Compound; Case; Functional; Remark; Result
Zr substituting for Hf at the 180° domain wall on (100) in ferroelectric orthorhombic (Pca2_1) Hf0.5Zr0.5O2; with the tetragonal pattern reversed and the polar layers in register, cations ordered in planes that alternate along c, charge 0, defect at (0, 0, 0) of the non-polar parent's cell, one defect per 51 Å² of wall, wall moving with oxygen crossing the cation plane; r2SCAN+rVV10; not checked against measurements; "barrier for the wall to step through the defect (easier direction) 0.061 eV; barrier for the wall to step through the defect (harder direction) 0.082 eV; highest overall climb for the wall to pass the defect (easier direction) 0.146 eV; highest overall climb for the wall to pass the defect (harder direction) 0.152 eV; barrier for the same area of wall without the defect 0.112 eV"
Al replacing Zn at the 180° (21-30) DW in wurtzite-phase ZnO; kinked IDB*, kink spacing 2½ cells, migrating by kink motion, charge state +1, one defect per 89 Å² of wall; HSE06 on r2SCAN+rVV10 geometries; "not checked against measurements; uncorrected for its images' field, which can attract the wall"; "barrier for the wall to step through the defect (easier direction) 0.652 eV; barrier for the wall to step through the defect (harder direction) 0.654 eV; highest overall climb for the wall to pass the defect (easier direction) 0.652 eV; highest overall climb for the wall to pass the defect (harder direction) 0.721 eV"
F_O at the 180° domain wall parallel to (100) in the tetragonal phase of PbTiO3; a and b locked to those of SrTiO3, defect with q = +1 at (0.5, 0, 0.5) (non-polar parent cell, fractional), A_wall = 65 Å² per defect, flat-wall switching path; r2SCAN on r2SCAN+rVV10 geometries; "not checked against measurements; uncorrected for its images' field, which can attract the wall"; "barrier for the wall to step through the defect (easier direction) 0.448 eV; barrier for the wall to step through the defect (harder direction) 0.448 eV; highest overall climb for the wall to pass the defect (easier direction) 0.448 eV; highest overall climb for the wall to pass the defect (harder direction) 0.448 eV"
Mg-for-Al and O-for-N co-substitution pair at the (10-10) 180° domain wall of wurtzite-structure AlN; zigzag inversion domain wall IDB*, charge 0, defect on sites (0.333, 0.667, 0) and (0.333, 0.667, -0.5) of the non-polar prototype cell, one defect in every 93 Å² of wall plane, wall held planar throughout its motion; LDA on r2SCAN+rVV10 geometries; not checked against measurements; "barrier for the wall to step through the defect (easier direction) 2.898 eV; barrier for the wall to step through the defect (harder direction) 3.041 eV; highest overall climb for the wall to pass the defect (easier direction) 3.127 eV; highest overall climb for the wall to pass the defect (harder direction) 3.545 eV; barrier for the same area of wall without the defect 2.976 eV"